Calculated properties

Formula & Symmetry & Case & Theory & Remark & Result \\
\hline
MoSi2 & I4/mmm & Si vacancy at the stacking fault on (110), with a shift of 1/4[1-11] & r²SCAN & - & relaxation volume at a bulk-like site far from the fault plane -1.8 Å³ \\
gaseous [ZnCl2]2 & - & name: zinc dichloride dimer & r2SCAN-D4//ωB97X-D3(BJ) & this method's mean absolute error is over its lab check's limit & vertical ionization potential 10.29 eV \\
the gas-phase ion-pair formation e⁻ + 1-C6H12 → CH2CHCH2CH2⁺ (rearranged) + C2H5⁻ + e⁻ & - & parent molecule: 1-hexene & CCSD(T)//ωB97X-D3(BJ) & not checked against measurements & thermochemical threshold at 0 K 10.70 eV \\
rhodium monosilicide (RhSi) & P2$_{1}$3, #198 & Si–vacancy pair on the Rh sublattice & r²SCAN & not checked against measurements; a lower path may exist & migration volume 6.0 Å³; ν$_{0}$ (Vineyard) 20 THz; imaginary mode frequency at the transition state (absolute value) 1.4 THz \\